{"formula": "gaseous TaO(NEt2)3", "xc": "PBE0-D3(BJ)", "Ta-L bond length (L bound through O) [Å]": 1.725, "shortest center-to-ligand Ta-N distance [Å]": 1.983, "longest Ta-N bond length, centre to ligand [Å]": 1.994, "central Ta atomic charge from intrinsic atomic orbitals [e]": 1.52, "net atomic charge of the central tantalum atom by Bader partitioning [e]": 2.63}